Computed values

HSE06@PBE predicts that trigonal InGaAlP$_3$ (P3m1) (+1.5% biaxial strain in the (11-20) plane) has a calculated smallest direct gap of 1.855 eV.

PBE+D3(BJ) predicts that trigonal In$_2$Ga$_2$SSe$_3$ (P3m1) (+1% uniaxial strain along [1-100]) has an energy relative to the unstrained cell of 0.539 meV/atom and a uniaxial stress, positive in tension of 0.662 GPa.

WC gives trigonal LaAl$_2$Ge$_2$ (P$\bar{3}$m1) a density of states within about 0.2 eV of the Fermi level of 0.370 states/eV per atom.

PBE0 predicts that hexagonal WSTe (P$\bar{6}$m2) (at 3 GPa) (remark: doubtful: the step to a band edge, which was taken from another method's bands, may not hold here) has a calculated band gap of 1.06 eV.